{"compound": "(2×2)-O_fcc/Ir(111) at θ_O = 0.25", "system": "surface Ir atom (bonded to O and 9 Ir, and to Ti of the adsorbate; 1.2 Å below the adsorbate-free surface's top heavy atom; one of 2 alike) beside reacted TiI4 (split into I3Ti (on Ir and O) and I (on Ir)), θ = 0.98 nm⁻²", "method": "PBEsol ΔSCF on r²SCAN+rVV10 geometries", "remark": "its lab check passed, but had no case like this; other products may be lower", "Ir 4f7/2 core-level binding energy relative to EF (calibrated against one experimental peak) [eV]": 60.64, "XPS chemical shift of Ir 4f7/2 from the substrate component [eV]": -0.17}